Calculated properties

scalar-relativistic PBE0 gives the Tc–Bi pair (neutral atoms, isolated) (pair energy minus the sum of the isolated-atom energies, lowest state found) (remark: not checked against measurements; lacks spin-orbit coupling, which matters here) an interaction energy ΔE_int at 2 Å of 2.233 eV, an interaction energy ΔE_int at 2.2 Å of -0.659 eV and an interaction energy ΔE_int at 2.4 Å of -1.745 eV.
transition-state theory on HSE06-D3(BJ)//r2SCAN+rVV10 predicts that MoOCl4 adsorbed on a full inhibitor layer of acetic acid (bound by AcOH + OH* → C2H3O2* + H2O; 5.4 per nm²) on a-Al2O3 with a surface OH coverage of 7.2 per nm² (1.11 nm² periodic slab, gas held at 10 Pa) (remark: not checked against measurements; one patch of a glass that a learned potential made; the reference layer relaxed to a lower form; the slab has a lower form; with estimated vibrations) has a log10 of the equilibrium fractional coverage by the intact molecule at 400 °C, ignoring reactions of -6.3.
DD-r2SCAN predicts that a phosphorus vacancy defect (VP) in ZB InP (total magnetization (μB): 1 for q = +2, 0 for q = +1) (remark: one charge is never the lowest (negative U); one vibration describes it poorly; from an extrapolated curve; such values missed their lab check) has a Huang-Rhys parameter for charge state +2, from the relaxed geometry of charge state +1 of 100.
DD-r2SCAN gives a nitrogen–tin defect pair (NSi–SnSi) in diamond cubic Si (Fd-3m) (ground-state structure at each charge state q) a min eig(Pij), elastic dipole tensor, q = +1, EF − E_VBM = 0 (positive for expansion) of -9.0 eV, a P2 (principal elastic dipole components ordered P1 ≤ P2 ≤ P3, positive = expansive), q = +1, EF = E_VBM of -9.0 eV and a maximum eigenvalue of the elastic dipole tensor Pij for q = +1 and EF = E_VBM (positive = expansive) of -6.6 eV.
ωB97M-V/SMD//B3LYP-D4 predicts that the aqueous cleavage of the Si-Si bond of Si(OSiH3)(SiH3)(OH)-SiH3 (a cluster model of silicon with oxygen) by HF2⁻ (3 further explicit waters, etchant at 1 mol/L, associative path) (remark: this method missed its lab check) has a free energy of the pre-reaction complex with respect to the isolated reactants at 25 °C of 21.9 kJ mol⁻¹, a ΔG(separated reactants → TS1) for Si-F formation with 2 H transfers at 25 °C of 36.7 kJ mol⁻¹, a Gibbs free energy of the first intermediate (adduct) relative to the separated reactants at 25 °C of 31.7 kJ mol⁻¹, a free energy of the second transition state (Si–Si bond breaking) with respect to the isolated reactants at 25 °C of 47.6 kJ mol⁻¹, a G_rel of intermediate 2 after bond scission and attachment of a new group to the center (25 °C, reference: separated reactants) of 37.8 kJ mol⁻¹ and a Gibbs free energy of TS3 (H transfer) relative to the separated reactants at 25 °C of 40.3 kJ mol⁻¹.
r2SCAN+rVV10 gives free-standing wz-GaN(0001) (bulk space group P6_3mc, thickness of 10 cation layers) (2×2 lateral cell of 35 Å², positive face decorated with OH⁻ and negative face with H⁺, 3 per face per cell) (remark: not checked against measurements) a mean bond distance from N to its 4 nearest-neighbor cations at the surface the polarization points toward of 1.95 Å, an average Bader charge of 4-fold coordinated N on the positive polar surface of -1.60 e, an average cation–OH bond length for 1-fold coordinated OH on the positive polar surface of 1.84 Å, a Bader charge averaged over OH species bonded to 1 cation at the surface with positive bound charge of -0.66 e, a mean bond length ⟨d⟩ between OH and its 2 cation neighbours on the face with positive bound charge of 2.01 Å and a mean Bader charge on OH bonded to 2 cations at the positive polar face of -0.63 e.
DFT-r2SCAN gives wurtzite GaN with 45.8% Sc on the cation sublattice (zero stress, one Ga26Sc22N48 special quasirandom structure (SQS), single-domain) (remark: the same calculation in r2SCAN+rVV10 missed its lab check) a piezoelectric coefficient d33 of 22.1 pm/V, a piezoelectric coefficient d31 of -8.1 pm/V, a piezoelectric coefficient d15 of -2.6 pm/V and a thin-film piezoelectric coefficient d33,f along c, substrate-clamped of 11.16 pm/V.
PBE0-D3(BJ)//ωB97X-D3(BJ) gives the polar dissociation of an isolated TaOCl2 molecule to TaOCl⁺ and Cl⁻ by electron impact (remark: not checked against measurements) a thermodynamic threshold energy at 0 K of 9.63 eV.
PBE0-D3(BJ)//ωB97X-D3(BJ) gives the gas-phase dissociative electron attachment e⁻ + SiF(NHMe) → SiF⁻ + NHMe (remark: not checked against measurements) a thermodynamic threshold energy at 0 K of 3.31 eV.
DFT-PBEsol gives h-BN-like layered hexagonal AlN (layers held flat) (+3% biaxial strain relative to the wurtzite phase's (0001) plane) (remark: not checked against measurements) an a lattice parameter of 3.206 Å and a cell parameter c of 4.257 Å.
r2SCAN+rVV10 gives RuCp2 adsorbed on β-Si3N4(0001) with 6.0 OH and 6.0 NH per nm² (coverage 0.67 per nm², intact) (remark: the surface is metastable, as it has a lower form) a distortion energy of the surface on adsorption of 0.17 eV, a molecular deformation energy on adsorption of 0.05 eV, an interaction energy of the deformed adsorbate and surface of -0.86 eV and an E_ads,nl (nonlocal dispersion part of the adsorption energy) of -0.42 eV.
PBEsol on rescaled r2SCAN geometries predicts that C trapped at a vacancy of Ni in Al3Ni2 (P-3m1) (C with 4 Al neighbors, incl. vacancy formation, μ_C from diamond, μ_Ni from pure Ni) (remark: not checked against measurements) has a solution energy without ZPE correction of 3.90 eV.
binary-encounter-Bethe (BEB) theory on Hartree-Fock orbitals with an ωB97M-V threshold gives gaseous EtCOMe (name: 2-butanone) (remark: not checked against measurements) a total electron-impact ionization cross section Q_ion(70 eV) of 11.1 Å², a total electron-impact ionization cross section Q_ion(100 eV) of 11.0 Å², a total electron-impact ionization cross section Q_ion(200 eV) of 8.97 Å², a total electron-impact ionization cross section Q_ion(500 eV) of 5.36 Å² and a total electron-impact ionization cross section Q_ion(1000 eV) of 3.28 Å².
DFT-r2SCAN gives nitrogen substituting for oxygen in amorphous In2O3 (EF = EC, relative to ½N2 and ½O2, O site with In neighbors at 2.15, 2.17, 2.20 and 2.33 Å in the pristine host) (remark: a learned potential made the glass; not checked against measurements, and a related check on crystals missed; one site in one model) an energy required to form the defect in charge state +1 of 5.18 eV and an energy required to form the defect in charge state -1 of 4.37 eV.
DFT-r2SCAN predicts that an O atom (bonded to 2 Ga and 1 Zn; 3.34 Å from the defect) at interstitial H (charge -1; as a hydroxyl; nearest metals Ga at 2.4 Å, Zn at 2.7 Å, In at 2.7 Å, In at 2.9 Å and Ga at 2.9 Å) in low-density amorphous structure of InGaZnO4 at 4.75 grams per cubic centimetre (remark: such values missed their lab check; a learned potential made the glass; it may ionize in a larger cell; metals trap two of the electrons, and in HSE06 such forms are almost never as stable as charge +1) has a ¹⁷O NMR quadrupolar coupling parameter C_Q of 4.95 MHz and an asymmetry ηQ of the quadrupole coupling tensor of 0.40.
ωB97M-V//ωB97X-D3(BJ) gives the reactant complex of the gas-phase reaction Si(CH3)3(OCH3) + Si(OOH)(OSiH3)3 → Si(CH3)3(OOSi(OSiH3)3) + CH3OH (singlet; second reactant: a molecular model of a hydroperoxide; surface modeled: silica) (remark: not checked against measurements) a ΔH(298 K) relative to separated reactants of -47.2 kJ mol⁻¹.
ωB97M-V/SMD//B3LYP-D4 predicts that the HF + Si(OH)3(GeH3) reaction yielding SiF(OH)3 + GeH4 in water (in pure water, 1 M undissociated molecules, continuum solvation only) (remark: checked against only a few measurements; the continuum hydrates HF too weakly) has a change in Gibbs energy on reaction at 25 °C of -145.7 kJ mol⁻¹ and a reaction electronic energy of -137.9 kJ mol⁻¹.
rev-vdW-DF2 gives the surface reaction AlHI2_ads → AlHI_ads + I_ads on NiAl(110), Al/Ni termination (remark: this method puts whole depositions too far uphill) a reaction energy at infinite separation of the adsorbed species of -0.07 eV.
HISS + transition-state theory with a kT/h prefactor gives an O vacancy near the interface of amorphous Al2O3 on monolayer MoS2 (1.5 Å into the amorphous Al2O3 from interface 1, total charge +1, reaction: H in the O vacancy → the vacancy + H on a nearby anion) (remark: one path at one site in one model; may include a change elsewhere in the stack; not checked against measurements) a common logarithm of the forward rate coefficient in s⁻¹, with zero-point correction, at 125 °C of -24.3, a common logarithm of the forward rate coefficient in s⁻¹, with zero-point correction, at 400 °C of -8.8, a log10 of the ZPE-corrected reverse rate constant in s⁻¹ at 125 °C of -4.9 and a log10 of the ZPE-corrected reverse rate constant in s⁻¹ at 400 °C of 2.6.
rev-vdW-DF2//r2SCAN+rVV10 predicts that the reaction Hf(MeCp)2Me(OMe) → Hf(MeCp)2Me* + OMe* (Hf(MeCp)2Me(OMe) = methoxo(methyl)bis(methylcyclopentadienyl)hafnium) on bare molybdenum(110) (lateral cell area: 1.12 nm²) (remark: not checked against measurements; other bonds change too) has an E(adsorbed products) − E(separated reactants), with the surface annealed of -2.61 eV.
DFT-r2SCAN predicts that SiC (P63mc) (4H polytype, in hydrostatic tension) has a minimum phonon frequency over q-points commensurate with a small supercell at an average linear strain of 12% (excluding acoustic modes at Γ, imaginary given as negative) of 5.26 THz.
RPBE//rev-vdW-DF2 gives the reaction CH3NH* → CH3N* + H* on Si-terminated TaSi2(10-12) an Ea from the adsorbed reactant of 1.23 eV.
RPBE gives the Σ9 (221)[1-10] symmetric tilt grain boundary in fluorite NiSi2 (remark: not checked against measurements) a grain-boundary energy, γGB of 0.617 J/m2.
DD-RSH-CAM predicts that a lanthanum-on-silicon substitution (LaSi) in sinoite (N2OSi2) (remark: the carriers may be the host's own; less sure for a partly filled d or f shell; the host's gap may be too wide; this method missed its lab check) has a (1-/0) defect level above the top of the valence band of 3.04 eV and a (1-/0) defect level below the bottom of the conduction band of 5.07 eV.
rev-vdW-DF2 with HSE06 band edges predicts that a calcium-on-zirconium substitution (CaZr) in orthorhombic O3PbZr (atoms exchanged with reservoirs of the pure elements) (remark: not checked against measurements) has a formation energy (EF = Eg/2) of 2.76 eV and a stable charge state q at midgap EF of -2 e.
r2SCAN+rVV10//rev-vdW-DF2 gives the bond scission of adsorbed CH3C(O)O that gives CH2C(O)O* and H* on ruthenium (10-11) (remark: not checked against measurements) a reaction energy at infinite separation of the adsorbed species of -0.34 eV.
PBEsol ΔSCF on r2SCAN+rVV10 geometries gives an O atom (in C2F3O; bonded to C, and to Si of the surface) of reacted CF3COOH (split into OH (on Co and Si) and C2F3O (on Co and Si)) on bare CoSi2(111), ending in a Si-Co-Si trilayer (coverage 0.91 per nm²) (remark: its lab check passed, but had no case like this; other products may be lower) an O 1s binding energy (referenced to the Fermi level, calibrated to one measured line) of 531.89 eV.
PBEsol at r2SCAN's lattice gives a fluorine–vacancy defect pair (FO–VO) in zircon-type HfO4Si (q = +1, point group C1) a fluorine–silicon bond distance in the defect center of 1.812 Å.
PBEsol ΔSCF on r2SCAN+rVV10 geometries gives a C atom (bonded to 3 H and C) of intact adsorbed EtOH on uncovered, distorted (100) face of TaN in its cubic phase (coverage = 0.65/nm2) (remark: not checked against measurements; the thin slab distorts; the surface is metastable, as it has a lower form; the slab is probably too thin, so it may be 0.4 eV off; the hole is probably overscreened in this small cell) a core-level C 1s binding-energy shift (relative to C bonded to 3 H and C in gaseous EtOH, after adding the adsorbate-free surface's work function) of -1.03 eV.
DFT-r2SCAN predicts that N on O's site in amorphous In-Ga-Zn oxide (In:Ga:Zn = 10:1:1) (at an O site originally bonded to Ga at 1.87 Å, In at 2.19 Å, In at 2.31 Å, Fermi level at the conduction band minimum, against ½N2 and ½O2) (remark: a learned potential made the glass; not checked against measurements, and a related check on crystals missed; one site in one model; in a larger cell the conduction band may take its electrons) has an energy required to form the defect in charge state -1 of 4.57 eV.
r2SCAN-D4//ωB97X-D3(BJ) gives the gas-phase dissociative electron attachment e⁻ + W(iPr)F5 → W(iPr)F4⁻ + F (remark: not checked against measurements) a thermodynamic threshold energy at 0 K of 2.97 eV.
optB88-vdW//rev-vdW-DF2 predicts that the surface reaction CH3NCH2CHN(CH3)CH3_ads → CH3NCH2CHN(CH2)CH3_ads + H_ads on NiSi(111), Ni/Si termination (remark: the same calculation in rev-vdW-DF2 missed its lab check) has an Ea from the adsorbed reactant of 1.14 eV.